Al3As4Sb (P-43m) by DFT-PBEsol => density 4.156 g/cm³, mean distance to the nearest neighbour 2.508 Å, lattice constant a 5.855 Å, mean distance from the Sb site to its 4 nearest neighbours 2.738 Å
Al2AsP (P3m1) by DFT-PBEsol => hole mass (harmonic mean over directions) 0.329 m_e